Compound & Case & Method & Remark & Result \\
\hline
O vacancy with added H near the interface of orthorhombic Hf$_{0.5}$Zr$_{0.5}$O$_{2}$(100) on amorphous SiO$_{2}$ & 1.8 Å into the orthorhombic Hf0.5Zr0.5O2 from interface 1 & HSE & one site in one model; a metastable level; the passivant doesn't stay bonded at the defect; includes a wider rearrangement of the stack; its depth differs with its charge; this method missed its lab check & (+2/+1) charge transition level above the VBM of orthorhombic Hf$_{0.5}$Zr$_{0.5}$O$_{2}$ 2.53 eV \\
oxygen at an interstitial site near the junction of orthorhombic-phase Hf$_{0.5}$Zr$_{0.5}$O$_{2}$(100) and amorphous Al$_{2}$O$_{3}$ & 4.4 Å into the amorphous Al2O3 from interface 1, bonded to 3 Al at charge 0, bonded to 3 Al at charge -2 & HSE & one site in one model; a metastable level; the defect moves or rebonds away from this site; a charge may be bound only by the small cell; its depth differs with its charge; this method missed its lab check & (0/-1) charge transition level above the VBM of orthorhombic Hf$_{0.5}$Zr$_{0.5}$O$_{2}$ 3.03 eV; (0/-1) transition level below the conduction band minimum of orthorhombic Hf$_{0.5}$Zr$_{0.5}$O$_{2}$ 2.54 eV; E(0/-1) − E$_{V}$, with E$_{V}$ of amorphous Al$_{2}$O$_{3}$ 2.60 eV; separation between the amorphous Al$_{2}$O$_{3}$ conduction-band edge and the 0/-1 trap level, E$_{C}$ − E$_{t}$ 2.84 eV \\